transition-state theory on r2SCAN+rVV10 gives the reaction HfCl4 → HfCl3* + Cl* on H-covered Ru(0001) (1 ML, fcc sites) (A = 1.01 nm², P = 10 Pa) (remark: this method missed its lab check on sticking probabilities; another reaction may be faster) an Arrhenius activation energy of the reaction from the adsorbed state at 250 °C of 0.96 eV, a lg(A/s⁻¹) for the forward reaction of the adsorbed reactant, T = 250 °C of 11.8, a log10 of the rate constant from the adsorbed state in s⁻¹ at 250 °C of 2.6, a log10 k_r (reverse reaction, k_r in s⁻¹) at 250 °C of 5.9 and a log10(forward TOF / s⁻¹) at 250 °C, without the back reaction of -5.6.

transition-state theory on ωB97M-V//r2SCAN+rVV10 gives the reaction O-H* + butanal → O-(butanal·H)* on amorphous SiO2 surface bearing 4.1 OH groups per nm² (A = 1.45 nm², P = 10 Pa) (remark: r2SCAN+rVV10 missed its lab check on sticking probabilities; one patch of a glass that a learned potential made; the slab has a lower form) an Arrhenius activation energy of the reaction from the adsorbed state at 250 °C of 1.35 eV, a log10 of the rate constant from the adsorbed state in s⁻¹ at 250 °C of -0.6, a log10 k_r (reverse reaction, k_r in s⁻¹) at 250 °C of 4.8 and a log10(forward TOF / s⁻¹) at 250 °C, without the back reaction of -3.8.

transition-state theory on r2SCAN+rVV10 gives the reaction [C6H5N]H* + Mo(NtBu)2(NMe2)2 → [C6H5N]Mo(NtBu)2(NMe2)* + HNMe2 (Mo(NtBu)2(NMe2)2 = bis(tert-butylimido)bis(dimethylamido)molybdenum) at a full inhibitor layer of aniline (bound by aniline → C6H6N* + ½ H2; 4.5 per nm²), less one molecule per cell, on bare TiN(100) (1.78 nm² cell, gas at 10 Pa) (remark: not checked against measurements; an unconfirmed saddle; with estimated vibrations) an Arrhenius activation energy of the reaction from the adsorbed state at 250 °C of 1.39 eV, a lg(A/s⁻¹) for the forward reaction of the adsorbed reactant, T = 250 °C of 8.6, a log10 of the rate constant from the adsorbed state in s⁻¹ at 250 °C of -4.8 and a log10 of the reactive sticking coefficient at 250 °C of -21.5.

transition-state theory on optB88-vdW//r2SCAN+rVV10 gives the reaction O-H* + HfCl4 → O-HfCl3* + HCl at a full inhibitor layer of acetylacetone (enol) (bound by Hacac + OH* → C5H7O2* + H2O; 2.8 per nm²) on OH-terminated wz-CoO(0001), 5.7 bridge-bonded OH per nm², a model for cobalt's native oxide (A = 1.40 nm², P = 10 Pa) (remark: not checked against measurements; from a constrained structure, not a true saddle; the products lie above the transition state; this method nearly closes the oxide's gap; with estimated vibrations) an Arrhenius activation energy of the reaction from the adsorbed state at 250 °C of 0.67 eV, a log10 of the rate constant from the adsorbed state in s⁻¹ at 250 °C of 6.6 and a log10 of the reactive sticking coefficient at 250 °C of 0.0.

transition-state theory on rev-vdW-DF2//r2SCAN+rVV10 gives the reaction Mo(CO)6 → Mo(CO)5* + CO* at a full inhibitor layer of ethanol (bound by EtOH → C2H5O* + ½ H2; 6.7 per nm²), less one molecule per cell, on pristine W(110) (A = 1.48 nm², P = 10 Pa) (remark: not checked against measurements; from a constrained structure, not a true saddle; the inhibitors move aside, over an unknown barrier; the reference layer relaxed to a lower form; the top may be a constrained point on the way into the layer; with estimated vibrations) an Arrhenius activation energy of the reaction from the adsorbed state at 250 °C of 2.19 eV, a log10 of the rate constant from the adsorbed state in s⁻¹ at 250 °C of -10.7 and a log10 of the reactive sticking coefficient at 250 °C of -25.8.

transition-state theory on HSE06-D3(BJ)//r2SCAN+rVV10 predicts that the reaction N-H* + MoF6 → N-MoF5* + HF on amorphous Si3N4 with 4.3 F and 4.3 NH per nm² (1.16 nm² cell, gas at 10 Pa) (remark: r2SCAN+rVV10 missed its lab check on sticking probabilities; its edge-sharing tetrahedra may be unusually reactive; one patch of a glass that a learned potential made; the slab has a lower form; with estimated vibrations) has an Arrhenius activation energy of the reaction from the adsorbed state at 250 °C of 0.76 eV, a log10 of the rate constant from the adsorbed state in s⁻¹ at 250 °C of 6.2, a log10 k_r (reverse reaction, k_r in s⁻¹) at 250 °C of 2.4 and a log10 of the reactive sticking coefficient at 250 °C of -8.7.

transition-state theory on optB88-vdW//r2SCAN+rVV10 predicts that the reaction CH3O3S* + H2O → MeSO3H + OH* at a full inhibitor layer of methanesulfonic acid (bound by MeSO3H → CH3SO3* + ½ H2; 5.4 per nm²) on pristine Cu(111) (A = 1.48 nm², P = 10 Pa) (remark: r2SCAN+rVV10 missed its lab check on layers' densities and losses; includes a rearrangement of the surface; other bonds change too) has an Arrhenius activation energy of the reaction from the adsorbed state at 250 °C of 0.50 eV and a log10 of the rate constant from the adsorbed state in s⁻¹ at 250 °C of 8.3.

transition-state theory on HSE06-D3(BJ)//r2SCAN+rVV10 gives the reaction O-H* + MoO2Cl2 → O-MoO2Cl* + HCl on amorphous WO3 with 4.1 OH per nm² (a model of tungsten's native oxide) (1.46 nm² cell, gas at 10 Pa) (remark: r2SCAN+rVV10 missed its lab check on sticking probabilities; a lower path may exist; one patch of a glass that a learned potential made; other bonds change too) an Arrhenius activation energy of the reaction from the adsorbed state at 250 °C of 0.45 eV, a log10 of the rate constant from the adsorbed state in s⁻¹ at 250 °C of 7.7, a log10 k_r (reverse reaction, k_r in s⁻¹) at 250 °C of 10.5 and a log10 of the reactive sticking coefficient at 250 °C of -1.9.

transition-state theory on HSE06-D3(BJ)//r2SCAN+rVV10 predicts that the reaction O-H* + SiMe3(NEt2) → O-SiMe3* + HNEt2 (SiMe3(NEt2) = (diethylamino)trimethylsilane) on amorphous HfO2 surface bearing 6.7 OH groups per nm² (A = 1.19 nm², P = 10 Pa) (remark: r2SCAN+rVV10 missed its lab check on sticking probabilities; one patch of a glass that a learned potential made; the saddle covers only part of the step) has an Arrhenius activation energy of the reaction from the adsorbed state at 250 °C of 0.96 eV, a log10 of the rate constant from the adsorbed state in s⁻¹ at 250 °C of 1.7, a log10 k_r (reverse reaction, k_r in s⁻¹) at 250 °C of -2.4 and a log10 of the reactive sticking coefficient at 250 °C of -6.5.

transition-state theory on optB88-vdW//r2SCAN+rVV10 predicts that the reaction OH* + Hacac → acac* + H2O (Hacac = acetylacetone (enol)) on amorphous Al2O3 with 7.2 OH per nm² (1.11 nm² cell, gas at 10 Pa) (remark: r2SCAN+rVV10 missed its lab check on sticking probabilities; one patch of a glass that a learned potential made; the slab has a lower form) has an Arrhenius activation energy of the reaction from the adsorbed state at 250 °C of 0.66 eV, a log10 of the rate constant from the adsorbed state in s⁻¹ at 250 °C of 6.7 and a log10 of the reactive sticking coefficient at 250 °C of -0.2.

transition-state theory on r2SCAN+rVV10 gives the reaction HfCl4 → HfCl4 (which only trades Cl with the surface, and is left with no bond to it) on Si(100)-(2×1) with two Cl per dimer, one on each dimer atom (A = 1.18 nm², P = 10 Pa) (remark: this method missed its lab check on sticking probabilities) an Arrhenius activation energy of the reaction from the adsorbed state at 250 °C of 0.84 eV, a lg(A/s⁻¹) for the forward reaction of the adsorbed reactant, T = 250 °C of 11.3, a log10 of the rate constant from the adsorbed state in s⁻¹ at 250 °C of 3.2 and a log10(forward TOF / s⁻¹) at 250 °C, without the back reaction of -6.6.

transition-state theory on r2SCAN+rVV10 predicts that the reaction O-H* + HfCl4 → O-HfCl3* + HCl at a full inhibitor layer of aniline (bound by aniline + OH* → C6H6N* + H2O; 2.7 per nm²) on amorphous MoO3 with 4.1 × 10¹⁴ OH/cm² (model of Mo native oxide) (A = 1.46 nm², P = 10 Pa) (remark: not checked against measurements; from a constrained structure, not a true saddle; one patch of a glass that a learned potential made; with estimated vibrations) has an Arrhenius activation energy of the reaction from the adsorbed state at 250 °C of 0.44 eV, a lg(A/s⁻¹) for the forward reaction of the adsorbed reactant, T = 250 °C of 13.1, a log10 of the rate constant from the adsorbed state in s⁻¹ at 250 °C of 8.9 and a log10 of the reactive sticking coefficient at 250 °C of 0.0.

transition-state theory on r2SCAN+rVV10 predicts that the reaction Mo(cht)(CO)3 → Mo(cht)(CO)2* + CO* (Mo(cht)(CO)3 = tricarbonyl(cycloheptatriene)molybdenum) at a full inhibitor layer of butylphosphonic acid (bound by BuPO3H2 → PC4H10O3* + ½ H2; 5.9 per nm²) on pristine Mo(110) (A = 1.54 nm², P = 10 Pa) (remark: not checked against measurements; a structure isn't fully relaxed; a surface atom is drawn up, over an unknown barrier; from a constrained structure, not a true saddle; with estimated vibrations) has an Arrhenius activation energy of the reaction from the adsorbed state at 250 °C of 6.01 eV, a lg(A/s⁻¹) for the forward reaction of the adsorbed reactant, T = 250 °C of 9.7, a log10 of the rate constant from the adsorbed state in s⁻¹ at 250 °C of -48.2 and a log10 of the reactive sticking coefficient at 250 °C of -62.5.

transition-state theory on rev-vdW-DF2//r2SCAN+rVV10 predicts that the reaction O-H* + Hf(NMe2)4 → O-Hf(NMe2)3* + HNMe2 (Hf(NMe2)4 = tetrakis(dimethylamido)hafnium) at a full inhibitor layer of bis(dimethylamino)dimethylsilane (bound by SiMe2(NMe2)2 + H* → SiC4H12N* + C2H7N; 2.0 per nm²), less one molecule per cell, on amorphous TiO2 surface bearing 4.1 OH groups per nm² (A = 1.46 nm², P = 10 Pa) (remark: not checked against measurements; an unconfirmed saddle; one patch of a glass that a learned potential made; with estimated vibrations) has an Arrhenius activation energy of the reaction from the adsorbed state at 250 °C of 0.73 eV, a log10 of the rate constant from the adsorbed state in s⁻¹ at 250 °C of 6.1, a log10 k_r (reverse reaction, k_r in s⁻¹) at 250 °C of 6.3 and a log10 of the reactive sticking coefficient at 250 °C of -2.3.

transition-state theory on r2SCAN+rVV10 predicts that the reaction [C6H6N]* + HfCl4 → Cl* + [C6H6N]HfCl3 at a full inhibitor layer of aniline (bound by aniline + OH* → C6H6N* + H2O; 3.8 per nm²) on disordered RuO2 on Ru(0001) with an OH density of 3.8 nm⁻² (ruthenium native-oxide model) (A = 1.57 nm², P = 10 Pa) (remark: not checked against measurements; from a constrained structure, not a true saddle; one patch of a glass that a learned potential made; the products lie above the transition state; with estimated vibrations) has an Arrhenius activation energy of the reaction from the adsorbed state at 250 °C of 0.87 eV, a lg(A/s⁻¹) for the forward reaction of the adsorbed reactant, T = 250 °C of 13.1, a log10 of the rate constant from the adsorbed state in s⁻¹ at 250 °C of 4.8 and a log10 of the reactive sticking coefficient at 250 °C of -9.7.

transition-state theory on optB88-vdW//r2SCAN+rVV10 predicts that the reaction O-H* + SiMe2(NMe2)2 → O-SiMe2(NMe2)* + HNMe2 (SiMe2(NMe2)2 = bis(dimethylamino)dimethylsilane) on amorphous Ta2O5 surface bearing 4.7 OH groups per nm² (A = 1.27 nm², P = 10 Pa) (remark: r2SCAN+rVV10 missed its lab check on sticking probabilities; a lower path may exist; one patch of a glass that a learned potential made; the saddle may be that of another motion; the slab has a lower form; with estimated vibrations) has an Arrhenius activation energy of the reaction from the adsorbed state at 250 °C of 0.51 eV, a log10 of the rate constant from the adsorbed state in s⁻¹ at 250 °C of 9.6, a log10 k_r (reverse reaction, k_r in s⁻¹) at 250 °C of 2.8 and a log10 of the reactive sticking coefficient at 250 °C of 0.0.

transition-state theory on r2SCAN+rVV10 predicts that the reaction HfI4 → HfI3* + I* (with one of the surface's OH pulled off it and onto the Hf in the product's settled form) on native copper oxide modeled as Cu2O(100) with 5.6 bridging OH nm⁻² (A = 1.43 nm², P = 10 Pa) (remark: this method missed its lab check on sticking probabilities; a lower path may exist; includes a rearrangement of the surface; the saddle covers only part of the step) has an Arrhenius activation energy of the reaction from the adsorbed state at 250 °C of 0.43 eV, a lg(A/s⁻¹) for the forward reaction of the adsorbed reactant, T = 250 °C of 12.4 and a log10 of the rate constant from the adsorbed state in s⁻¹ at 250 °C of 8.2.

transition-state theory on optB88-vdW//r2SCAN+rVV10 predicts that the reaction Si-H* + HfCl4 → Si-Cl* + HfHCl3 on hydrogen-terminated 4H-SiC(0001) surface with one H bonded to each topmost Si (A = 0.98 nm², P = 10 Pa) (remark: r2SCAN+rVV10 missed its lab check on sticking probabilities; on the hexagonally stacked one of this polytype's two terraces) has an Arrhenius activation energy of the reaction from the adsorbed state at 250 °C of 1.60 eV, a log10 of the rate constant from the adsorbed state in s⁻¹ at 250 °C of -3.6 and a log10 of the reactive sticking coefficient at 250 °C of -16.5.